Simulation summary

1. In in place of one Al atom 5.8 Å below the Al-terminated RuAl(100) surface: BEEF-vdW on rescaled rev-vdW-DF2 geometries (remark: the same calculation in rev-vdW-DF2 missed its lab check on pure metals) substitution energy (In taken from gaseous InH3 minus 3/2 H2, Al returned to solid Al) 0.14 eV
2. N in place of one Co atom 3.0 Å below the Co/Si-terminated CoSi(100) surface, N relaxes off the site: RPBE on rescaled rev-vdW-DF2 geometries (remark: the same calculation in rev-vdW-DF2 missed its lab check on pure metals; the clean slab may be magnetic) substitution energy (N taken from gaseous NH3 minus 3/2 H2, Co returned to ferromagnetic solid Co) 3.95 eV
3. Pd(100) with one top-layer Pd atom replaced by Al: rev-vdW-DF2 (remark: this method missed its lab check on pure metals) substitution energy (Al taken from solid Al, Pd returned to solid Pd) -2.51 eV, segregation energy (from the like site 3.9 Å deep, negative if this site is favored) 0.34 eV
4. MnP-type RhSi(011) slab with one Hf-for-Si substitution 4.2 Å from its Si-terminated surface, unit cell with b < a < c: RPBE on rescaled rev-vdW-DF2 geometries (remark: the same calculation in rev-vdW-DF2 missed its lab check on pure metals; a whole plane shifted sideways, so it may depend on the slab's size) substitution energy (Hf taken from solid Hf, Si returned to solid Si) 1.15 eV
5. Si-terminated CoSi2(111) surface with one Si atom at 4.5 Å depth replaced by Sb: r²SCAN+rVV10 on rescaled rev-vdW-DF2 geometries (remark: the same calculation in rev-vdW-DF2 missed its lab check on pure metals; the thin clean slab is slightly more stable with its upper planes slid) substitution energy (Sb taken from gaseous SbH3 minus 3/2 H2, Si returned to solid Si) 0.39 eV, segregation energy (from the like site 6.1 Å deep, negative if this site is favored) 0.02 eV
6. single B dopant replacing a host atom 2.1 Å under the Cu(111) surface: r²SCAN+rVV10 on rescaled rev-vdW-DF2 geometries (remark: the same calculation in rev-vdW-DF2 missed its lab check on pure metals) substitution energy (B taken from gaseous BH3 minus 3/2 H2, Cu returned to solid Cu) 0.77 eV, segregation energy (from the like site 4.1 Å deep, negative if this site is favored) 0.01 eV
7. one Ru atom filling a single Sc vacancy 2.6 Å beneath the Al/Sc-terminated (111) facet of Al3Sc: rev-vdW-DF2 (remark: this method missed its lab check on pure metals) substitution energy (Ru taken from solid Ru, Sc returned to solid Sc) 0.91 eV, segregation energy (from the like site 4.9 Å deep, negative if this site is favored) -0.71 eV
8. Ti in place of one Ta atom 3.3 Å below the Si-terminated TaSi2(10-12) surface: RPBE on rescaled rev-vdW-DF2 geometries (remark: the same calculation in rev-vdW-DF2 missed its lab check on pure metals) substitution energy (Ti taken from solid Ti, Ta returned to solid Ta) -0.25 eV, segregation energy (from the like site 4.2 Å deep, negative if this site is favored) -0.08 eV
9. F_Sc defect in the topmost plane of the Sc-terminated (010) surface of ScSi, axes c < a < b, F relaxes off the site: r²SCAN+rVV10 on rescaled rev-vdW-DF2 geometries (remark: the same calculation in rev-vdW-DF2 missed its lab check on pure metals; run without spin, though it may be magnetic; metastable, as the impurity lies over 1 eV lower away from the site) substitution energy (F taken from gaseous HF minus ½ H2, Sc returned to solid Sc) 2.52 eV, segregation energy (from the like site 4.8 Å deep, negative if this site is favored) 0.17 eV
10. single In-for-Ir substitution 3.5 Å under the terminating Si plane of IrSi(011), unit cell with b < a < c: r²SCAN+rVV10 on rescaled rev-vdW-DF2 geometries (remark: the same calculation in rev-vdW-DF2 missed its lab check on pure metals; a whole plane shifted sideways, so it may depend on the slab's size) substitution energy (In taken from gaseous InH3 minus 3/2 H2, Ir returned to solid Ir) -0.34 eV
11. Si in place of one N atom in the top plane of the N-terminated ε-TaN(10-11) surface, Si displaced from the lattice site after relaxation: RPBE on rescaled rev-vdW-DF2 geometries (remark: the same calculation in rev-vdW-DF2 missed its lab check on pure metals; metastable, as the impurity lies lower away from the site) substitution energy (Si taken from solid Si, N returned to gaseous NH3 minus 3/2 H2) 1.40 eV, segregation energy (from the like site 4.8 Å deep, negative if this site is favored) -3.52 eV
12. Ta replacing one Si atom in the outermost atomic layer of the Si-terminated (112) surface of tetragonal MoSi2: r²SCAN+rVV10 on rescaled rev-vdW-DF2 geometries (remark: the same calculation in rev-vdW-DF2 missed its lab check on pure metals) substitution energy (Ta taken from solid Ta, Si returned to solid Si) 1.47 eV, segregation energy (from the like site 4.4 Å deep, negative if this site is favored) -0.21 eV